Computed values

crystal & system & method & remark & result \\
\hline
the aqueous cleavage of the Si-O bond of Si(OH)3-OSiH3 (a cluster model of SiO2) by water (helped by H2SO4) & 3 further explicit waters, etchant at 1 mol/L, its parts already together, associative path & ωB97M-V/C-PCM//B3LYP-D4 & this method missed its lab check; in ωB97M-V/SMD it lies below a neighboring minimum, so is no barrier from that side & relative free energy of the second transition structure (H transfer) at 25 °C, with the sum of the isolated reactants set to zero 67.8 kJ mol⁻¹; relative Gibbs energy of TS3 (Si-O scission, 25 °C, separated reactants = 0) 69.5 kJ mol⁻¹ \\
hafnon (hafnium(IV) silicate) & Si antisite on the Hf site (SiHf), charge +2, spin 1, about C1 symmetry, nucleus: O with 1 Si at 1.64 Å and 2 Hf at 2.15 to 2.23 Å, 4.46 Å from the atom with the most spin & r²SCAN on HSE06 geometries & a lower, rearranged state exists; the sign means little, as η is near 1 & ¹⁷O quadrupole coupling constant 1.92 MHz \\